{"formula": "ScAuO2", "sg": "R-3m", "case": "+3% biaxial strain in the (0001) plane", "xc": "AM05", "E_strain [meV per atom]": 15.48, "⟨σ_∥⟩ (tension positive) [GPa]": 5.755}
{"formula": "monoclinic ZnCd3O4", "sg": "Pm", "xc": "SOGGA11", "remark": "doubtful: the differences between the cells may be largely numerical noise or rounding", "lowest ω_opt(Γ) (< 0 if imaginary) [cm-1]": 42.37}
{"formula": "rhombohedral NiPt3Zr4Ge4", "sg": "R3m", "xc": "r2SCAN meta-GGA", "V/N [Å^3/atom]": 19}
{"formula": "15R-SiC", "sg": "R3m", "case": "ε_biax = -0.8% in the (11-20) plane", "experiment": "unstrained SiC (15R, R3m): a = 3.08, c = 37.82 Å, density = 3.21 g/cm³", "xc": "HSE06 hybrid DFT", "a-axis lattice constant [angstrom]": 3.057, "lattice constant c [angstrom]": 37.40, "mass per unit volume [g/cm³]": 3.282, "mean NN distance [angstrom]": 1.871, "shortest Si–neighbor distance in the first coordination shell [angstrom]": 1.869, "longest center-to-vertex distance in the Si coordination polyhedron [angstrom]": 1.878}
{"formula": "monoclinic Cu2FeSr3O6", "sg": "C2/m", "xc": "PET-OMat-S (machine-learned potential)", "lowest ω_opt(Γ) (< 0 if imaginary) [cm-1]": 123.6}
{"formula": "Ag3Al", "sg": "Imm2", "xc": "DFT (PBEsol)", "remark": "without LO-TO splitting", "highest phonon wavenumber at q = 0 (without LO–TO splitting) [cm-1]": 241}
{"formula": "FeZn2Cu", "sg": "P4/mmm", "xc": "HSE06 hybrid DFT", "V/N [Å^3/atom]": 13}
{"formula": "Cd3Hg2S5", "sg": "R3m", "xc": "HSE06 hybrid DFT", "lowest ω_opt(Γ) (< 0 if imaginary) [cm-1]": 24.13}
{"formula": "monoclinic InB3N4", "sg": "Cm", "case": "ε_biax = +0.5% in the (001) plane", "xc": "DFT-LDA", "calculated direct gap E_g,dir [eV]": 0.704}
{"formula": "RhGaS", "sg": "Pmn21", "xc": "r2SCAN meta-GGA", "remark": "doubtful", "m_e* [m₀]": 0.71}
{"formula": "Na2Pb2S3", "sg": "C2/m", "xc": "DFT (PBEsol)", "B_0 [GPa]": 25}
{"formula": "rhombohedral GaIn3Se2S2", "sg": "R3m", "case": "biaxially strained by +2% in the (0001) plane, cell otherwise fixed", "xc": "HSE06+D3(BJ)", "calculated direct gap E_g,dir [eV]": 1.155, "E_strain [meV per atom]": 7.161, "⟨σ_∥⟩ (tension positive) [GPa]": 2.140}